Compound & Symmetry & Case & Theory & Remark & Result \\
\hline
wurtz-stannite CdCu$_2$SiS$_4$ & - & - & a search for surface states (r2SCAN) & - & calculated in-gap extent of unoccupied surface states below the bulk CBM 0.00 eV; calculated extent of occupied surface states into the band gap 0.00 eV; calculated energy range of the band gap covered by surface states 0.00 eV \\
AgCu2AsS4 & Pmn21 & - & r2SCAN & - & shear modulus 27 GPa; modulus of elasticity in tension 71 GPa \\
Ti3GaO & Cmcm & - & r2SCAN & - & D$_{calc}$ 5.67 g/cc; energy relative to competing phases -21 meV atom⁻¹; cohesive energy per atom 5.40 eV atom⁻¹; Fermi-level density of states 0.65 per eV per atom \\
CdAl2O4 & R3m & no spin & r2SCAN & - & atomic volume 10.8 A^3/atom \\
Sr6CaHf(BO3)6 & R-3 & - & r2SCAN & - & r2SCAN electronic dielectric constant 3.04 \\
Nb$_8$HfLu$_7$C$_{16}$ & P$\bar{1}$, no. 2 & - & r2SCAN & - & atomic volume 12.4 A^3/atom \\
Os$_4$Na$_3$O$_{12}$ & Im$\bar{3}$, no. 204 & - & r2SCAN & - & atomic volume 11.4 A^3/atom \\
TmAu4 & I4/m & - & r2SCAN & 4f moments left out & net spin moment 0.00 Bohr magnetons per atom \\